DFT results

Crystal  Symmetry  Functional  Remark  Heat of formation [eV per atom]
AgICl₆  Fm3̄m  SevenNet-0 (machine-learned potential)  -  -0.28
Ag₂PdPt₅  Amm2  PET-OMAD-S (machine-learned potential)  -  0.05
LaSO3Cl  P21/m  LDA  -  -2.41
lithium sodium sulfate (NaLiSO₄)  I4̄  HSE06  -  -1.93
TiV2Mo9  Immm  PBEsol  -  -0.11
Ga4TeS3Se2  Cm  revTPSS  doubtful: it includes the strain energy of another functional's geometry  -0.58
Rb₂PdClF₂Br  Amm2  r²SCAN  -  -1.96
TaW2Ru  C2/m  HSE06  -  -0.03